First-principles data

Crystal & Symmetry & System & Method & Result \\
\hline
Ir2 Ta1 & #62 & Ta-site Nb, site fraction 1/8 & r2SCAN & density of states within about 0.4 eV of the Fermi level 0.513 states/eV per atom \\
Cd2 S1 Te5 Zn4 & #8 & - & r2SCAN & hole mass (harmonic mean over directions) 0.251 m_e \\